DFT results

DFT-LDA run on calcium and hafnium co-doped Al0.67Sc0.33N, hexagonal BN-like polymorph with planarity enforced, 4.17% and 4.17% of cation sites respectively, fully relaxed, single Al28Sc16Hf2Ca2N48 SQS (remark: not checked against measurements) finished: lattice parameter a = 3.456 angstrom, lattice constant c = 4.277 angstrom
DFT (PBEsol) run on perovskite CaTiO3 with 6 Ca replaced by Ba and 6 Ti by Hf in a supercell of 8 formula units, one SQS supercell relaxed to zero stress, P1 symmetry, pseudocubic a ≤ b ≤ c (remark: not checked against measurements) finished: lattice parameter a = 4.073 angstrom, unit-cell dimension b = 4.083 angstrom, lattice parameter c = 4.112 angstrom, cell volume per formula unit = 68.38 Å3
DFT (r2SCAN) run on beryllium and titanium co-doped AlN, hexagonal BN-like polymorph with planarity enforced, 25% and 25% of cation sites respectively, fully relaxed, single Al24Be12Ti12N48 SQS (remark: not checked against measurements) finished: lattice parameter a = 3.247 angstrom, lattice constant c = 4.247 angstrom
DFT-LDA run on magnesium and hafnium co-doped Al0.75Sc0.25N, hexagonal BN-like polymorph with planarity enforced, 2.08% and 2.08% of cation sites respectively, fully relaxed, single Al34Sc12HfMgN48 SQS (remark: not checked against measurements) finished: lattice parameter a = 3.387 angstrom, lattice constant c = 4.224 angstrom
DFT (PBEsol) run on perovskite SrTiO3 with 2 Sr replaced by Na and 2 Ti by Ta in a supercell of 8 formula units, one quasirandom supercell, relaxed to zero stress, Cm, pseudocubic axes chosen so that a ≤ b ≤ c (remark: not checked against measurements) finished: lattice parameter a = 3.898 angstrom, unit-cell dimension b = 3.907 angstrom, lattice parameter c = 3.907 angstrom, cell volume per formula unit = 59.50 Å3, mean angle subtended at a shared anion by adjacent octahedral cations = 167.0 deg, maximum deviation of the cell angles from 90° = 0.1 deg
DFT-LDA run on (Be, Hf)-codoped GaN in the rocksalt structure (8.33% and 8.33% of cation sites, respectively), fully relaxed, single Ga40Be4Hf4N48 SQS (remark: not checked against measurements) finished: lattice parameter a = 4.216 angstrom
DFT-LDA run on layered hexagonal (held flat) AlN with Zn on 8.33% of the cation sites and Hf on 8.33% of the cation sites, clamped to the wurtzite phase's (0001) plane at -3% biaxial strain, one quasi-random Al40Zn4Hf4N48 cell (remark: not checked against measurements) finished: lattice parameter a = 3.049 angstrom, lattice constant c = 4.683 angstrom
DFT (r2SCAN) run on zinc blende AlN with Sb on 8.33% of the cation sites, stress-free, one quasi-random Al44Sb4N48 cell (remark: not checked against measurements) finished: lattice parameter a = 4.432 angstrom
DFT-LDA run on Al0.75Sc0.25N:Hf,C (layered hexagonal, planarity enforced, Hf = 4.17% of cations, C = 4.17% of anions), fully relaxed, single Al34Sc12Hf2C2N46 SQS (remark: not checked against measurements) finished: lattice parameter a = 3.392 angstrom, lattice constant c = 4.257 angstrom
DFT-LDA run on beryllium and germanium co-doped AlN, hexagonal BN-like polymorph with planarity enforced, 25% and 25% of cation sites respectively, fully relaxed, single Al24Be12Ge12N48 SQS (remark: not checked against measurements) finished: lattice parameter a = 3.162 angstrom, lattice constant c = 4.340 angstrom
r²SCAN+rVV10 run on magnesium and zirconium co-doped AlN, hexagonal BN-like polymorph with planarity enforced, 16.7% and 16.7% of cation sites respectively, film constrained in plane to the (0001) net of the wurtzite phase, equibiaxial strain +2%, alloy modeled by one Al32Mg8Zr8N48 SQS (remark: not checked against measurements) finished: lattice parameter a = 3.308 angstrom, lattice constant c = 4.443 angstrom
DFT (PBEsol) run on CuAl2 in I4/mcm, #140, C16 type finished: lattice parameter a = 5.997 angstrom, lattice parameter c = 4.826 angstrom; vs observed: a = 6.063, c = 4.872 Å (CuAl2 type (tI12))
DFT (r2SCAN) run on zinc-blende-type GaN alloyed with Li and Si at cation fractions of 12.5% and 25%, respectively, fully relaxed, single Ga30Si12Li6N48 SQS (remark: not checked against measurements) finished: lattice parameter a = 4.410 angstrom
DFT (r2SCAN) run on magnesium-substituted zincblende AlN with a cation-site dopant fraction of 12.5% balanced by vacancies at 4.17% of the nitrogen positions, fully relaxed, single Al42Mg6N46 SQS (remark: not checked against measurements) finished: lattice parameter a = 4.427 angstrom
DFT (r2SCAN) run on magnesium and titanium co-doped GaN, hexagonal BN-like polymorph with planarity enforced, 8.33% and 8.33% of cation sites respectively, film constrained in plane to the (0001) net of the wurtzite phase, equibiaxial strain +2%, alloy modeled by one Ga40Mg4Ti4N48 SQS (remark: not checked against measurements) finished: lattice parameter a = 3.275 angstrom, lattice constant c = 4.782 angstrom
DFT (r2SCAN) run on polar Pca2₁ phase of ZrO2 with 3.12 cat.% Ge and 3.12 cat.% Sn, fully relaxed, single Zr30GeSnO64 SQS (remark: not checked against measurements) finished: lattice parameter a = 5.309 angstrom, cell length b = 5.061 angstrom, lattice constant c = 5.092 angstrom
DFT (r2SCAN) run on polar Pca2₁ phase of Hf0.5Zr0.5O2 with 12.5 cat.% Y and 6.25 cat.% Mo, fully relaxed, single Hf13Zr13Y4Mo2O64 SQS (remark: not checked against measurements) finished: lattice parameter a = 5.312 angstrom, cell length b = 5.087 angstrom, lattice constant c = 5.110 angstrom
DFT-LDA run on a (001) superlattice of perovskite SrTiO3 and SrHfO3, 2 and 2 cation planes in turn, stress-free, space group Pmc21, pseudocubic axes a ≤ b (remark: not checked against measurements) finished: lattice parameter a = 3.962 angstrom, unit-cell dimension b = 3.962 angstrom, lattice parameter c = 3.937 angstrom, cell volume per formula unit = 61.78 Å3, mean angle subtended at a shared anion by adjacent octahedral cations = 160.8 deg, maximum deviation of the cell angles from 90° = 0.1 deg
DFT-LDA run on zinc blende Zn0.67Mg0.33O with Y on 12.5% of the cation sites and compensating vacancies on 6.25% of the cation sites, stress-free, one quasi-random Zn23Mg16Y6O48 cell (remark: not checked against measurements) finished: lattice parameter a = 4.536 angstrom
DFT (r2SCAN) run on TiO2 in P42/mnm, #136, rutile structure finished: lattice parameter a = 4.597 angstrom, lattice parameter c = 2.953 angstrom; vs observed: a = 4.59 Å (tP6)
r²SCAN+rVV10 run on AlN:Si,C (layered hexagonal, planarity enforced, Si = 2.08% of cations, C = 2.08% of anions), fully relaxed, single Al47SiCN47 SQS (remark: not checked against measurements) finished: lattice parameter a = 3.287 angstrom, lattice constant c = 4.144 angstrom
DFT (PBEsol) run on beryllium and germanium co-doped GaN, hexagonal BN-like polymorph with planarity enforced, 8.33% and 8.33% of cation sites respectively, fully relaxed, single Ga40Be4Ge4N48 SQS (remark: not checked against measurements) finished: lattice parameter a = 3.257 angstrom, lattice constant c = 4.761 angstrom
DFT-LDA run on BaZrO3 perovskite (2 Ta_Zr + 1 Ba vacancy per 8 f.u.), most stable configuration found, fully relaxed, R-3m symmetry, pseudocubic a ≤ b ≤ c (remark: not checked against measurements) finished: lattice parameter a = 4.108 angstrom, unit-cell dimension b = 4.108 angstrom, lattice parameter c = 4.108 angstrom, cell volume per formula unit = 69.34 Å3, mean angle subtended at a shared anion by adjacent octahedral cations = 174.6 deg, maximum deviation of the cell angles from 90° = 0.2 deg
r²SCAN+rVV10 run on magnesium and titanium co-doped AlN, hexagonal BN-like polymorph with planarity enforced, 16.7% and 16.7% of cation sites respectively, film constrained in plane to the (0001) net of the wurtzite phase, equibiaxial strain +1%, alloy modeled by one Al32Mg8Ti8N48 SQS (remark: not checked against measurements) finished: lattice parameter a = 3.217 angstrom, lattice constant c = 4.361 angstrom